Simulation summary

formula	case	method	remark	quadrupole coupling C_Q of ¹⁷O [MHz]
amorphous Ga2O3	O atom (bonded to 3 Ga; 2.88 Å from the defect) at an O vacancy holding one H (charge -1; as H on metal; the missing O was bonded to 3 Ga; nearest metals Ga at 1.3 Å, Ga at 1.8 Å, Ga at 2.5 Å, Ga at 3.0 Å and Ga at 3.1 Å)	LAK on r²SCAN geometries	such values missed their lab check; a learned potential made the glass; metals trap two of the electrons, and in HSE06 such forms are almost never as stable as charge +1	5.23